Computed values

Calculations on the (0001) facet of NiMgO₃ (space group #148) (film thickness 18.0 Å) with r²SCAN+rVV10 yield an ionization potential of 7.69 eV. With PBE0@PBE, we obtain for the (100) facet of K₂HOBr (space group #11) (film thickness 6.3 Å) an ionization potential of 6.20 eV.